Calculated properties

CrSeI (space group Pmmn); r2SCAN+rVV10 fit to orders, Monte Carlo; ordering temperature from exchange parameters fitted to different magnetic orderings 226 K
CrSeS (space group C2/m); r2SCAN+rVV10 fit to orders, Monte Carlo; ordering temperature from exchange parameters fitted to different magnetic orderings 481 K
CrSI (space group Pmmn); r2SCAN+rVV10 fit to orders, Monte Carlo; ordering temperature from exchange parameters fitted to different magnetic orderings 194 K